Compound, Space group, System, Functional, Calculated energy gap [eV], experimental value
NiCu5, C2/m, -, vdW-DF, 0.00, -
VNb2TaC4, "R3m, no. 160", +1% [0001] uniaxial strain, PBE, 0.00, -
In4SeS3, "Pm, no. 6", -, HSE06@PBE, 1.34, -
Fe9CoPd2, "P4/mmm, no. 123", "(001) biaxial strain, ε = +1.5%", PBEsol, 0.00, -
indium monoselenide, "R3m, no. 160", -, B3LYP, 1.26, "band gap 1.26 eV (γ, single crystal, 300 K, direct)"
MnCo, "P4/mmm, no. 123", "(110) biaxial strain, ε = -1%", PBE, 0.00, -
VWN2, "Imm2, no. 44", +2.4% [001] uniaxial strain, PBEsol, 0.00, -
GeBi2S2Te2, "I-4m2, no. 119", at a pressure of 2 GPa, LDA, 0.00, -